DFT results

HSE06 hybrid DFT run on zircon-type HfSiO4, hafnium-site scandium (ScHf) finished: nearest-neighbour distance dNN of Sc (neighbour: O), charge +1 = 2.02 Å, distance of the Sc atom from the lattice site, charge +1 = 0.25 Å, nearest-neighbour distance dNN of Sc (neighbour: O), charge -1 = 2.13 Å, distance of the Sc atom from the lattice site, charge -1 = 0.00 Å